[r²SCAN] Y₃Se₂ (R3̄m, No. 166), fixed In₃Se₂ cell: density of states within about 0.2 eV of the Fermi energy = 0.828 states/eV per atom
[HISS] CuNiO₂ (I4₁22, No. 98): density of states within about 0.2 eV of the Fermi energy = 0.376 states/eV per atom
[OFR2] Ti₇Mn₂ (C2/m, No. 12), under biaxial strain of +1.6% in the (001) plane, other dimensions fixed: density of states within about 0.2 eV of the Fermi energy = 0.983 states/eV per atom, strain energy Es = 7.604 meV per atom, mean in-plane stress (negative in compression) = 5.046 GPa
[WC] Mg₂Au₃Ag₄ (C2/m, No. 12), at 10 GPa: density of states within about 0.2 eV of the Fermi energy = 0.233 states/eV per atom
[LDA] TiCo₂PtAl₂ (Amm2, No. 38), fixed TiCo₂NiAl₂ cell: density of states within about 0.2 eV of the Fermi energy = 0.786 states/eV per atom, maximum local spin moment = 0.003 μB
[HSE] ZrTaAu8 (P4/m): density of states within about 0.2 eV of the Fermi energy = 0.437 states/eV per atom
[r²SCAN] Co₃Pt₅ (P4/mmm, No. 123): density of states within about 0.2 eV of the Fermi energy = 0.717 states/eV per atom, spin polarisation near the Fermi level = -54.13 %, maximum local spin moment = 2.239 μB, orbital contribution to the magnetic moment of the most magnetic element = 0.064 μB
[r²SCAN] Nb₅AlC₂ (P6̄m2, No. 187), fixed Zr₅AlC₂ cell: density of states within about 0.2 eV of the Fermi energy = 0.850 states/eV per atom
[optB88-vdW] ordered LaZn₁.₅Hg₂.₅ (C2, No. 5): density of states within about 0.2 eV of the Fermi energy = 0.526 states/eV per atom
[GGA-PBEsol] Nb₃Si₂ (P4/mbm, No. 127), under biaxial strain of -1.6% in the (100) plane: density of states within about 0.2 eV of the Fermi energy = 0.683 states/eV per atom, strain energy Es = 9.580 meV per atom, mean in-plane stress (negative in compression) = -6.060 GPa
[r²SCAN] Ca2N2Br (C2/c), on the lattice of Ca2N2I: density of states within about 0.2 eV of the Fermi energy = 0.365 states/eV per atom
[BLYP] Ti₃Cu (Pm3̄m, No. 221): density of states within about 0.2 eV of the Fermi energy = 1.717 states/eV per atom, Fermi velocity averaged over the Fermi surface = 1.678 10⁵ m/s
[HSE] Al₅PtNi₂ (I4/mmm, No. 139), fixed Fe₅PtNi₂ cell: density of states within about 0.2 eV of the Fermi energy = 0.145 states/eV per atom
[TPSS] B2 W₀.₅Mo₀.₅ (Pm3̄m, No. 221), under biaxial strain of +1% in the (001) plane: density of states within about 0.2 eV of the Fermi energy = 0.520 states/eV per atom, Fermi velocity averaged over the Fermi surface = 6.254 10⁵ m/s, strain energy Es = 5.412 meV per atom, mean in-plane stress (negative in compression) = 5.599 GPa
[vdW-DF-cx] MnPtSi₂ (P2₁, No. 4), ISPIN = 1: density of states within about 0.2 eV of the Fermi energy = 0.859 states/eV per atom
[GGA-PBEsol] orthorhombic SrCuO₂, at 10 GPa: density of states within about 0.2 eV of the Fermi energy = 0.165 states/eV per atom
[rev-vdW-DF2] ZrW₂C₃ (Immm, No. 71): density of states within about 0.2 eV of the Fermi energy = 0.434 states/eV per atom
[LDA] Au₅Ag₄Bi (P3m1, No. 156): density of states within about 0.2 eV of the Fermi energy = 0.291 states/eV per atom
[rev-vdW-DF2] Au2NiSn (R3m): density of states within about 0.2 eV of the Fermi energy = 0.548 states/eV per atom, Fermi velocity averaged over the Fermi surface = 6.112 10⁵ m/s
[r²SCAN] Cd4Ag5 (I4/mmm): density of states within about 0.2 eV of the Fermi energy = 0.268 states/eV per atom
[GGA-PBEsol] PbGeAs₂ (P4̄m2, No. 115): density of states within about 0.2 eV of the Fermi energy = 0.496 states/eV per atom, Fermi velocity averaged over the Fermi surface = 5.258 10⁵ m/s
[GGA-PBEsol] V2IrRh (Cmmm), +1.8% shear strain between [100] and [001]: density of states within about 0.2 eV of the Fermi energy = 0.747 states/eV per atom, strain energy Es = 1.037 meV per atom, τ_shear = 1.389 GPa
[optPBE-vdW] HfCo₂P₂ (I4/mmm, No. 139): density of states within about 0.2 eV of the Fermi energy = 0.474 states/eV per atom, spin polarisation near the Fermi level = -14.49 %, maximum local spin moment = 0.496 μB, magnetocrystalline anisotropy K per atom (K > 0 for an easy axis) = 0.030 meV per atom, magnetocrystalline anisotropy energy density (positive for an easy axis) = 0.370 MJ/m³, orbital contribution to the magnetic moment of the most magnetic element = 0.024 μB
[r²SCAN] Nb₆FeSb₂ (P6̄2m, No. 189): density of states within about 0.2 eV of the Fermi energy = 0.662 states/eV per atom
[WC] MnGe₂ (I4/mmm, No. 139): density of states within about 0.2 eV of the Fermi energy = 0.399 states/eV per atom, Fermi velocity averaged over the Fermi surface = 3.701 10⁵ m/s, spin polarisation near the Fermi level = 68.19 %, maximum local spin moment = 1.150 μB
[LDA] TiNbCo₅Pt (Pmm2, No. 25): density of states within about 0.2 eV of the Fermi energy = 0.940 states/eV per atom
[HSE] TiFe4Ir (F-43m), +2.4% uniaxial strain along [001] (remark: doubtful): density of states within about 0.2 eV of the Fermi energy = 0.484 states/eV per atom, spin polarisation near the Fermi level = -27.16 %, maximum local spin moment = 2.815 μB
[GGA-PBEsol] Cu₂GePbP₄ (I4̄, No. 82): density of states within about 0.2 eV of the Fermi energy = 0.481 states/eV per atom
[WC] SrTaO₃ (I4/mcm, No. 140), [110] axis strained uniaxially by +0.5%: density of states within about 0.2 eV of the Fermi energy = 0.244 states/eV per atom
[PBEsol+SOC] RuPd3Ir2Si3 (Amm2): density of states within about 0.2 eV of the Fermi energy = 0.600 states/eV per atom
[optB88-vdW] WGe2 (I4/mmm): density of states within about 0.2 eV of the Fermi energy = 0.329 states/eV per atom, Fermi velocity averaged over the Fermi surface = 4.515 10⁵ m/s
[r²SCAN] TiMoSe₂Te₂ (P3m1, No. 156) (remark: doubtful: the average over energy may be far from the value at the Fermi level itself, and can even change the other way): density of states within about 0.2 eV of the Fermi energy = 0.234 states/eV per atom